Task: estimate the GGA-PBEsol result for Ba4Ca8AlPb3 (Cm).
Answer: E_f -0.34 eV/atom

Task: estimate the optB88-vdW result for B20 RuGe.
Answer: E_f -0.19 eV/atom

Q: What does HSE give for tetragonal Al2Te3 (aluminum telluride) (#109)?
A: The E_f is -0.57 eV/atom.
When Al2Te3 (phase not stated) is measured, the formation enthalpy is -78 kcal/mol (298 K, combustion microbomb calorimetry).

Task: estimate the HSE result for tetragonal Mn-Co compound Mn3Co7 (#123) (remark: not the ground state; doubtful: it includes the strain energy of another functional's geometry).
Answer: E_f 0.25 eV/atom

Task: estimate the r²SCAN result for tetragonal AgAlSiTe4 (#82).
Answer: E_f -0.29 eV/atom

Task: estimate the RPA@r²SCAN result for VCr5W2 (C2).
Answer: E_f 0.00 eV/atom

Q: What does mBEEF give for HfCrFeAl (F-43m) (remark: doubtful: it includes the strain energy of another functional's geometry)?
A: The E_f is -0.33 eV/atom.

Task: estimate the optB88-vdW result for cubic Cs2PoAt6 (#225) (remark: doubtful: it includes the strain energy of another functional's geometry).
Answer: E_f -0.99 eV/atom

Q: What does DFT-LDA give for Pb4SnSe4Te (Cm) (remark: doubtful: it includes the strain energy of another functional's geometry)?
A: The E_f is -0.52 eV/atom.

Task: estimate the SevenNet-l3i5 (machine-learned potential) result for orthorhombic ZnGaNO (#26).
Answer: E_f -0.95 eV/atom

Q: What does r²SCAN give for monoclinic Ti5NbC2 (titanium niobium carbide) (#6)?
A: The E_f is -0.50 eV/atom.

Task: estimate the PET-OMat-S (machine-learned potential) result for Ti3Se (Pm-3n).
Answer: E_f -0.41 eV/atom

Task: estimate the GGA-PBEsol result for hexagonal Ti3Nb3GeSi2 (#189).
Answer: E_f -0.69 eV/atom

Task: estimate the r²SCAN result for tetragonal CuZrP2 (copper zirconium phosphide) (#129).
Answer: E_f -0.85 eV/atom

Q: What does PET-MAD-S 1.6 (machine-learned potential) give for trigonal As2PS6 (#162) (remark: doubtful: it includes the strain energy of another functional's geometry)?
A: The E_f is -0.05 eV/atom.

Task: estimate the GGA-PBEsol result for tetragonal La5PSe4 (#139).
Answer: E_f -1.96 eV/atom

Q: What does r²SCAN give for orthorhombic Sc2ZrNiCu2Al3 (#38)?
A: The E_f is -0.56 eV/atom.

Task: estimate the GGA-PBEsol result for orthorhombic LiFeN (lithium iron nitride) (#31).
Answer: E_f -0.48 eV/atom

Q: What does MACE-MPA-0 (machine-learned potential) give for TaNb5W4Mo2 (I4mm)?
A: The E_f is -0.08 eV/atom.

Q: What does HSE give for rhombohedral Pd20Te7 (palladium telluride) (#148)?
A: The E_f is -0.50 eV/atom.

Q: What does mBEEF give for Ca4Co4SiGeN2 (C2/m) (remark: doubtful: it includes the strain energy of another functional's geometry)?
A: The E_f is -0.56 eV/atom.

Q: What does r²SCAN give for tetragonal Sc-Ru-Co compound Sc4RuCo (#97)?
A: The E_f is -0.32 eV/atom.

Task: estimate the r²SCAN+SOC result for cubic Sc6In2N (scandium indium nitride) (#225) (remark: doubtful: it includes the strain energy of another functional's geometry).
Answer: E_f -0.86 eV/atom

Q: What does PET-OMat-S+D3(BJ) (machine-learned potential) give for HfPdGe (Pnma)?
A: The E_f is -0.88 eV/atom.

Task: estimate the PET-OMAD-S (machine-learned potential) result for tetragonal CaInAs (calcium indium arsenide) (#129).
Answer: E_f -0.72 eV/atom

Q: What does r²SCAN give for monoclinic Al3BP4 (#8)?
A: The E_f is -0.52 eV/atom.

Q: What does PET-OMat-S (machine-learned potential) give for Ta4Nb4Co (I4/mmm)?
A: The E_f is 0.00 eV/atom.

Q: What does r²SCAN give for monoclinic Ba2Sr2SnS5 (barium strontium tin sulfide) (#8)?
A: The E_f is -2.01 eV/atom.

Task: estimate the optPBE-vdW result for YIn2Sc3Pd6 (Immm).
Answer: E_f -0.82 eV/atom

Q: What does HSE give for orthorhombic Pd-Au-In compound PdAu5In2 (#55) (remark: doubtful: it includes the strain energy of another functional's geometry)?
A: The E_f is -0.25 eV/atom.

Task: estimate the optPBE-vdW result for rhombohedral Fe-Co-Ni compound Fe2Co3Ni2 (#160) (remark: doubtful: it includes the strain energy of another functional's geometry).
Answer: E_f 0.03 eV/atom

Task: estimate the DFT-LDA result for tetragonal ZrV2Ge2 (zirconium vanadium germanide) (#127) (remark: doubtful: it includes the strain energy of another functional's geometry).
Answer: E_f -0.40 eV/atom